Simulation summary

SiH(CH3)2 on Mo(110) / rev-vdW-DF2 / nearest-neighbour Si_ads–Mo_surf distance 2.58 Å / nearest-neighbour H_ads–Mo_surf distance 1.90 Å / nearest-neighbour C_ads–Mo_surf distance 2.68 Å / max. C-Si bond length (adsorbate) 1.92 Å / d_Si–H of the adsorbed species 1.66 Å